Calculated properties

HSE12s+SOC gives hexagonal HfNi6Ge6 (space group P6/mmm, no. 191) a density of states within about 0.4 eV of the Fermi energy of 0.402 states/eV per atom. r2SCAN meta-GGA predicts that monoclinic In5GaAl2N4As4 (space group Pm, no. 6) has a density of states within about 0.4 eV of the Fermi energy of 0.078 states/eV per atom. SOGGA gives tetragonal Pd9CuSn2 (space group P4/mmm, no. 123) a density of states within about 0.4 eV of the Fermi energy of 0.829 states/eV per atom. r2SCAN meta-GGA gives hexagonal W3GaC2 (space group P63/mmc, no. 194) (external pressure of 16 GPa) a density of states within about 0.4 eV of the Fermi energy of 0.563 states/eV per atom. r²SCAN+rVV10 gives tetragonal Ti8Fe6IrPt (space group I4/mmm, no. 139) (under biaxial strain of -3% in the (110) plane, other dimensions fixed) a density of states within about 0.4 eV of the Fermi energy of 0.703 states/eV per atom. OFR2 gives tetragonal ZrNbW4Cr2N4 (space group I4mm, no. 107) (uniaxial [001] strain of +2.4%) a density of states within about 0.4 eV of the Fermi energy of 0.379 states/eV per atom. rev-vdW-DF2 predicts that triclinic Mg2Y2Rh4SnSi3 (space group P-1, no. 2) (P-1-type order, 42% pairs of dissimilar atoms) has a density of states within about 0.4 eV of the Fermi energy of 0.465 states/eV per atom. r2SCAN meta-GGA predicts that cubic V3SbRh12 (space group Im-3m, no. 229) has a density of states within about 0.4 eV of the Fermi energy of 0.712 states/eV per atom.